Calculated properties

α-cristobalite SiO2(101) with 4.9 single silanols per nm², loss peak (mostly the O-C stretch of CH3 bonded to O) in the infrared difference spectrum (after less before, reacting groups only, field normal to the surface, 20 cm-1 line width) of the step O-Hf(OMe)3* + H2S → O-Hf(OMe)2(SH)* + MeOH (earlier: Hf(OMe)4 monomer binds at O-H and loses OMe as MeOH), 1.6 nm² cell | r2SCAN+rVV10 (remark: not checked against measurements; the product may have lower forms) | integrated IR intensity of a single line as high as the loss peak, per cell: 93 km/mol